{"compound": "gaseous Mo(CH2CHCHCH2)2(C2H5)I", "method": "ωB97X-D3(BJ)", "dipole moment [D]": 5.08}
{"compound": "gaseous Co(acac)(C2H4)", "system": "name: (acetylacetonato)(ethylene)cobalt", "method": "G0W0@ωB97X-D3(BJ)//ωB97X-D3(BJ)", "remark": "not checked against measurements", "binding energy of occupied level 13 counted down from the HOMO, degenerate levels counted once [eV]": 10.6, "binding energy of occupied level 14 counted down from the HOMO, degenerate levels counted once [eV]": 10.7, "binding energy of occupied level 15 counted down from the HOMO, degenerate levels counted once [eV]": 11.3, "binding energy of occupied level 16 counted down from the HOMO, degenerate levels counted once [eV]": 11.5, "binding energy of occupied level 17 counted down from the HOMO, degenerate levels counted once [eV]": 12.3, "binding energy of occupied level 18 counted down from the HOMO, degenerate levels counted once [eV]": 12.4}
{"compound": "cubic HfC", "space_group": "#225", "system": "ruthenium atom occupying a carbon lattice site, rich limits set by the pure elements or spontaneous vacancies, ignoring other compounds", "method": "RPBE on r²SCAN geometries", "remark": "not checked against measurements", "heat of solution of bulk ruthenium at the Hf-rich limit [eV]": 5.48, "heat of solution of bulk ruthenium at the C-rich limit [eV]": 6.60}
{"compound": "diamond cubic Si", "space_group": "#227", "system": "germanium-copper pair (Ge_Si–Cuᵢ), charge 0, spin 1/2, about C2v symmetry, nucleus: Ge with 4 Si at 2.39 to 2.44 Å and 1 Cu at 2.79 Å, part of the defect, 2.79 Å from the atom with the most spin", "method": "HSE", "remark": "probably depends on the cell's size", "Voronoi spin population of the atom [electrons]": 0.009, "s-projected spin magnetization within the atom's PAW sphere [electrons]": 0.004, "p contribution to the site's PAW-sphere spin magnetisation [electrons]": -0.001, "integrated d spin density inside the atomic PAW sphere [electrons]": 0.002}
{"compound": "Ge(110), with one H on each top Ge atom", "system": "etch step (*Ge)(*GeH)2Ge• + PF5(g) → (*Ge)(*GeH)2GeF + PF4(g) (the dangling bond taking F from PF5), 1.36 nm² cell", "method": "rev-vdW-DF2//r²SCAN+rVV10", "remark": "not checked against measurements; a state is metallic, and so sensitive to the k-mesh", "energy change on adsorption of the intact reactant (negative if bound) [eV]": -0.45}
{"compound": "amorphous Ga-Zn-O with Ga:Zn = 2:1", "system": "mean spectrum of 8 random O atoms, defect-free, quenched sample 4, 1 eV broadening, energy scale calibrated to ZnO's measured peak", "method": "r²SCAN with half a core hole", "remark": "not checked against measurements; a learned potential made the glass", "O K-edge XANES peak height (absolute cross section, peak 1 of 2) [Mb]": 1.08, "oxygen K-edge photoabsorption cross section at peak 2 of 2 [Mb]": 0.99}
{"compound": "near-interface N_O plus H in an a-HfO₂/a-In₃GaZn₂O₈ stack", "system": "6.4 Å into the amorphous In3GaZn2O8 from interface 1", "method": "HISS", "remark": "one site in one model; the passivant doesn't stay bonded at the defect; includes a wider rearrangement of the stack; its depth differs with its charge; the same calculation in HSE06 missed its lab check", "(+6/+4) charge transition level above the a-In₃GaZn₂O₈ VBM [eV]": 1.06}
{"compound": "selenium-doped 2H-MoS₂ (P63/mmc) at a doping concentration of 2.3×10²¹ cm⁻³ (6.25% of S sites)", "system": "bulk layered crystal, periodic array of neutral dopants, at the undoped r2SCAN+rVV10 lattice, no spin-orbit coupling", "method": "HSE06 on r²SCAN+rVV10 geometries", "remark": "not checked against measurements", "K conduction valley energy referenced to the CBM in the undoped host [eV]": 0.002, "doping-induced change in the separation of the K conduction valley from the CB minimum [eV]": 0.068}
{"compound": "O replacing As near the interface of Al₂O₃ on As-terminated In₀.₅Ga₀.₅As(001)", "system": "7.3 Å into the In0.5Ga0.5As from interface 1, the upper As-terminated (001) face of In0.5Ga0.5As against Al2O3, at a site bonded to 2 Ga + 2 In", "method": "HSE", "remark": "one site in one model", "net spin polarization N↑ − N↓ in charge state 0 [μ_B]": 1, "distance from the O atom to its nearest bonded neighbor, Ga, in the 0 charge state [Å]": 1.924, "net atomic charge on the O atom from IAO population analysis, charge state 0 [e]": -0.77, "peak single-atom spin from Hirshfeld population analysis, on Ga, in the 0 charge state [μ_B]": 0.32}
{"compound": "H at the Σ = 9 (221)[1-10] symmetric tilt grain boundary in fcc Ir", "system": "interstitial, 4.51 solute atoms per nm²", "method": "PBEsol + Landauer transport", "remark": "the same calculation in r2SCAN missed its lab check on pure metals' clean boundaries; may not be converged", "excess specific resistance relative to the clean boundary [fΩ m²]": 0.053, "AR [fΩ m²]": 0.663, "⟨R⟩, average electron reflection probability [%]": 56.7, "Landauer conductance divided by cross-sectional area [×10¹⁵ S/m²]": 0.8549}
{"compound": "amorphous In₂O₃", "system": "H atom (neighbours In at 2.04 Å (which has 5 O), In at 2.08 Å (4 O), In at 2.44 Å (5 O); nearest O at 2.65 and 2.69 Å) at an O vacancy holding one H (charge +1; as H on metal; the missing O was bonded to 4 In; nearest metals In at 2.2 Å, In at 2.3 Å, In at 2.3 Å, In at 2.6 Å and In at 3.9 Å)", "method": "HSE06 on r²SCAN geometries", "remark": "such values missed their lab check, which had only other elements; a learned potential made the glass", "²H quadrupole coupling constant C_Q [MHz]": -0.025, "EFG asymmetry parameter η": 0.49}
{"compound": "a-In–Ga–Zn–O with cation ratio In:Ga:Zn = 1:3:6", "system": "In atom (bonded to 5 O; 3.64 Å from the defect) at an O vacancy holding one H (charge +1; as H on metal; the missing O was bonded to 1 Ga and 3 Zn; nearest metals Zn at 1.8 Å, Zn at 1.8 Å, Zn at 2.7 Å, Zn at 2.9 Å and Ga at 2.9 Å)", "method": "r²SCAN", "remark": "not checked against measurements; a learned potential made the glass; includes a lasting rearrangement of the glass; without the cell's charged background, about 0.2 eV higher per unit of positive charge; with the core hole its sign may differ", "initial-state contribution to the In 1s binding energy shift from the average over In atoms in the defect-free film [eV]": 0.24, "initial-state In 1s core-level binding energy shift relative to the same atom in the defect-free structure [eV]": -0.14}